| compound | space group | system | functional | remark | result |
|---|---|---|---|---|---|
| monoclinic ZrO2 | P21/c | O vacancy, fourfold O site, neutral, averaged over directions | PBEsol (partly with r2SCAN force constants) + T-matrix and Boltzmann transport | the same calculation in r2SCAN missed its lab check; the host's anharmonic force constants fit less well than usual; a lower structure may have been missed; this charge state may not be the stable one | lattice thermal conductivity at 300 K (1e17 defects/cm³) 10.7 W/(m K); lattice thermal conductivity at 300 K (1e18 defects/cm³) 10.7 W/(m K); lattice thermal conductivity at 300 K (1e19 defects/cm³) 10.7 W/(m K); lattice thermal conductivity at 300 K (1e20 defects/cm³) 10.3 W/(m K); lattice thermal conductivity at 300 K (1e21 defects/cm³) 7.89 W/(m K) |
| alpha-quartz SiO2 | P3221 | Mg_Si-Sn_Si complex, charge -1, spin 1/2, about C1 symmetry, nucleus: O with 2 Si at 1.61 to 1.63 Å, 4.64 Å from the atom with the most spin | HSE06 | HSE06, which gave the structure, may spread the hole too far | principal ¹⁷O hyperfine value (smallest in size) 2.18 MHz; principal ¹⁷O hyperfine value (middle in size) 2.27 MHz; principal ¹⁷O hyperfine value (largest in size) -8.73 MHz; core-polarization part of the isotropic ¹⁷O hyperfine coupling 2.91 MHz |
| the reaction (CH3)2NNH2* → N(CH3)2* + NH2* on Ru(0001) precovered with 1.3 hfac per nm² | - | 1.59 nm² cell, hfac: hexafluoroacetylacetonate | harmonic transition-state theory on RPBE//rev-vdW-DF2 | any barrier to entering the layer is left out; may be too fast, as any rise to the separated fragments isn't counted | log10 of the reaction probability per collision from the gas (300 °C, if the layer doesn't block it) -1.6 |
| the reaction Si3H8* → SiH3SiH2SiH2* + H* on Ni-terminated δ-Ni2Si(100) (axes b < a < c) precovered with 5.7 Cl per nm² | - | 1.05 nm² cell | RPBE//rev-vdW-DF2 | - | energy of the transition state relative to the gas-phase reactant 0.45 eV; energy of the transition state less that on the clean surface, both relative to the gas 2.64 eV |
| 2H-AlN | - | C_N-Y_Al complex, in its lowest form at each charge | HSE06 | not checked against measurements | lowest principal value of the elastic dipole (positive if it expands the crystal) (charge +3, Fermi level at the valence band top) 15.8 eV; middle principal value of the elastic dipole (positive if it expands the crystal) (charge +3, Fermi level at the valence band top) 19.0 eV; highest principal value of the elastic dipole (positive if it expands the crystal) (charge +3, Fermi level at the valence band top) 38.5 eV |
| silicon (100) surface in the 2×1 reconstruction with one hydrogen atom at each end of every dimer | - | etch step (*Si)2(*SiH)Si• + CF4(g) → (*Si)2(*SiH)SiF + CF3(g) (the dangling bond taking F from CF4), 1.18 nm² cell | rev-vdW-DF2//r2SCAN+rVV10 | r2SCAN+rVV10 missed its lab check on barriers; semilocal DFT tends to lower or remove radicals' barriers | activation barrier (from the adsorbed state) 1.07 eV; transition-state energy (relative to the separated reactants) 0.91 eV; reverse barrier (from the adsorbed products) 1.29 eV; overall barrier (largest rise from any state to a later one, desorption included) 1.07 eV |
| bare HfO2(-111) in the monoclinic phase | - | reaction TaCl5 → TaCl4* + Cl* (dissociative adsorption), 1.31 nm² cell | r2SCAN+rVV10 | - | change in the cell's outward dipole (with the products adsorbed, from the surface before the step) -0.62 e Å |
| perovskite-phase PbTiO3 | - | (110) film at 0% biaxial strain, space group P1, pseudocubic axes a ≤ b | PBEsol on r2SCAN+rVV10 geometries | this method missed its lab check | optical permittivity along a 7.55; optical permittivity along b 6.96; optical permittivity along c 7.31 |